Simulation summary

According to r2SCAN, Pb impurity at the Σ9 (221)[11̄0] symmetric tilt grain boundary in face-centered cubic Al (on an Al site at a distance of 1.8 Å from the grain boundary plane, 1 solute atom per 0.96 nm² of boundary) (remark: this method missed its lab check) has a ΔE_seg (bulk Al substitutional reference, negative = exothermic segregation) of -0.64 eV.